formula  theory  nearest-neighbour distance to Ni at the preferred adsorption site [angstrom]  adatom height at the lowest-energy site, relative to the outermost atom of the clean surface [angstrom]  QTAIM (Bader) charge at the minimum-energy site [e]  magnitude of the adatom's Hirshfeld magnetic moment (spin only) at the lowest-energy site [Bohr magnetons]
isolated Ta adatom on strained Ni(111) (in-plane εxx = εyy = −1.5%)  RPBE  2.25  1.68  0.83  0.21